Calculated properties

Within r²SCAN+rVV10, Co(C5H5)(CO)2 adsorbed on the clean Ta(110) surface (coverage 0.81 per nm², intact) (remark: this method missed its lab check) is found to have a binding energy to the surface (negative if bound) of -6.80 eV.
A C atom (bonded to 3 H and C; one of 2 alike) of intact adsorbed iPrOH on bare Cu2O(111) (coverage 0.81 per nm²) was studied in HSE06 ΔSCF on r²SCAN+rVV10 geometries (remark: not checked against measurements; another termination may be more stable; the surface is metastable, as it has a lower form; includes a rearrangement of the slab), where its C 1s BE shift relative to C bonded to 3 H and C in isolated gas-phase IPA, 2-atom average equals -0.32 eV.
thermal ALD of CoSi$_{2}$ with dicarbonyl(cyclopentadienyl)cobalt(I) dosed before SiH$_{3}$N(CH$_{3}$)$_{2}$ on the (110) face of CoSi$_{2}$ terminated by both cobalt and silicon (doses: 10 Pa for 2 s then 100 Pa for 10 s, with 5 s purges) was studied in a mean-field microkinetic model on r²SCAN+rVV10//rev-vdW-DF2 (worse than guessing on published processes) (remark: this model missed its lab check; the precursor already loosens a ligand as it lands; the model has no sink for the precursor's carbon, so any that stays limits growth; no growth of CoSi2, with solid C favoured; that may be false, as this functional puts deposition too far uphill), where its net growth per cycle (GPC) of Co at 200 °C equals 0.00 atoms/nm², its net growth per cycle (GPC) of Si at 200 °C equals 0.00 atoms/nm², its net growth per cycle (GPC) of Co at 300 °C equals 0.00 atoms/nm², its net growth per cycle (GPC) of Si at 300 °C equals 0.00 atoms/nm², its net growth per cycle (GPC) of Co at 400 °C equals 0.00 atoms/nm² and its net growth per cycle (GPC) of Si at 400 °C equals 0.00 atoms/nm².
The complex formed by a N atom occupying an O lattice site and interstitial H (N$_{\mathrm{O}}$–H$_{\mathrm{i}}$) in bixbyite In$_{2}$O$_{3}$ (net spin 1 μB at charge +1 and 0 μB at charge 0, in a metastable form at charge 0) was studied in DD-r²SCAN (remark: one charge is never the lowest (negative U); such values missed their lab check), where its E$_{rel}$ (q = +1, from the q = 0 geometry) equals 1.06 eV, its Huang-Rhys parameter for charge state +1, from the relaxed geometry of charge state 0 equals 32, its energy of the effective phonon mode at charge +1, 1D configuration coordinate for the +1/0 transition equals 29 meV, its E$_{rel}$ (q = 0, from the q = +1 geometry) equals 1.22 eV, its Huang-Rhys parameter for charge state 0, from the relaxed geometry of charge state +1 equals 30 and its energy of the effective phonon mode at charge 0, 1D configuration coordinate for the +1/0 transition equals 37 meV.
WCl$_{6}$ on a Si(100)-(2×1) slab whose dimers each hold one OH and one H, with all OH on the same side of the row (coverage 0.85 per nm², intact) was studied in RPBE-D3//r²SCAN+rVV10 (remark: not checked against measurements; its spin isn't that in which it was relaxed; the gap nearly closes, so it's sensitive to the cell and method; the surface is metastable, as it has a lower form; at best metastable, as a reacted form is lower in r2SCAN+rVV10), where its binding energy to the surface (negative if bound) equals -0.75 eV.
Within ωB97X-D3(BJ), the protolysis reaction MoF$_{5}$(g) + (CH$_{3}$)$_{3}$CNH$_{2}$(g) → Mo((CH$_{3}$)$_{3}$CNH)F$_{4}$(g) + HF(g) is found to have a molar activation entropy from infinitely separated reactants along the doublet reaction path at 1 bar and 298 K of -190.4 J/(mol K) and a change in zero-point energy on going from the free reactants to the doublet transition state of -0.3 kJ/mol.
gaseous MgH(OH) (name: hydrido(hydroxo)magnesium) was studied in binary-encounter-Bethe (BEB) theory on G0W0 levels//ωB97X-D3(BJ) (remark: not checked against measurements), where its total ionisation cross section σ$_{ion}$ for 12 eV electrons equals 0.393 Å², its total ionisation cross section σ$_{ion}$ for 15 eV electrons equals 1.37 Å², its total ionisation cross section σ$_{ion}$ for 20 eV electrons equals 2.74 Å², its total ionisation cross section σ$_{ion}$ for 30 eV electrons equals 4.30 Å², its total ionisation cross section σ$_{ion}$ for 50 eV electrons equals 5.37 Å² and its total ionisation cross section σ$_{ion}$ for 70 eV electrons equals 5.49 Å².
Within DFT (PBEsol), the band of the antisymmetric C-H stretch of CH3 bonded to Pt (6 modes per cell) at the reacting site after the step Pt(MeCp)Me3 → C9H15Pt* + H* (Pt(MeCp)Me3 dissociates at a C-H bond of the ring's methyl) on Ir(111) with 0.25 ML of O in fcc hollows, (2×2) (1.0 nm² cell) (remark: the product may have lower forms) is found to have an average interatomic distance in the bonds that stretch of 1.102 angstrom.
A Te atom occupying a Se lattice site (Te$_{\mathrm{Se}}$) in ordered GeSe$_{0.75}$S$_{0.25}$ in #2 (an ordered alloy, on the 2i site with 3 Ge neighbours at a mean 2.56 Å) was studied in DD-RSH-CAM, where its distance between Te and its nearest neighbor Ge in the 0 charge state equals 2.71 angstrom and its Te displacement from the ideal lattice site, charge state 0 equals 0.11 angstrom.
the reaction (Cp)* → cyclo[CCHCHCHCH]* + H* on Si-terminated NiSi2(111) precovered with 15.6 Si per nm² (1.15 nm² cell) was studied in rev-vdW-DF2 (remark: this method missed its lab check on clean surfaces' barriers; the barrier may be too high, as the path starts above the reactants' lowest state; the surface itself rearranges), where its ΔE$_{a}$,app (covered − clean), with gas-phase reference states equals 0.41 eV.
Within r²SCAN on HSE06 geometries, the complex formed by a Ti atom occupying an Al lattice site and an Y atom occupying an Al lattice site (Ti$_{\mathrm{Al}}$–Y$_{\mathrm{Al}}$) in wurtzite AlN (charge 0, spin 1/2, about Cs symmetry, nucleus: N with 2 Al at 1.84 Å, 1 Ti at 2.01 Å and 1 Y at 2.16 Å, 2.01 Å from the atom with the most spin) (remark: in a test radical the isotropic part was over 25% off the all-electron value) is found to have an isotropic part of the nitrogen-14 hyperfine tensor of -1.42 MHz and a ¹⁴N dipolar HFCC A$_{dip}$ (A∥ = A$_{iso}$ + 2A_dip) of 1.85 MHz.
A Ni atom occupying a Zn lattice site (Ni$_{\mathrm{Zn}}$) in ordered Mg$_{0.5}$Zn$_{0.5}$Se in #115 (an ordered alloy) was studied in r²SCAN+rVV10, where its unpaired-electron count n$_{unp}$ at a net charge of +1 equals 3, its unpaired-electron count n$_{unp}$ at a net charge of 0 equals 2, its unpaired-electron count n$_{unp}$ at a net charge of -1 equals 1, its Ni site-projected magnetic moment inside the PAW augmentation sphere, defect charge +1 equals 1.52 μ_B, its Ni site-projected magnetic moment inside the PAW augmentation sphere, defect charge 0 equals 1.47 μ_B and its Ni site-projected magnetic moment inside the PAW augmentation sphere, defect charge -1 equals 0.92 μ_B.